{"formula": "Co(0001) (clean surface)", "case": "reaction MoCp2H2 → C10H11Mo* + H* (by C-H scission; MoCp2H2 = bis(cyclopentadienyl)dihydridomolybdenum), surface cell area 0.84 nm², p = 10 Pa", "xc": "transition-state theory on optB88-vdW//r2SCAN+rVV10", "remark": "r2SCAN+rVV10 missed its lab check on sticking probabilities; a higher saddle may lie on the way; crowded by its periodic images; the adsorbed molecule has a nearly broken bond; with estimated vibrations", "log10 of the rate constant of the reaction from the adsorbed state in s⁻¹ (250 °C)": 8.3}
{"formula": "reaction Mo(N(CH3)2)4* → Mo(N(CH3)2)3* + N(CH3)2* on Mo(110) precovered with 24.0 B per nm²", "case": "periodic surface cell of 1.75 square nanometres", "xc": "optB88-vdW//rev-vdW-DF2", "remark": "the same calculation in rev-vdW-DF2 missed its lab check on clean surfaces' barriers; the saddle has no imaginary mode on a rigid slab; the surface itself rearranges; the search may have missed a lower arrangement of the layer; the top lies below the separated reactants or products", "activation barrier from the adsorbed reactant [eV]": -0.04, "energy of the transition state relative to the gas-phase reactant [eV]": -4.31}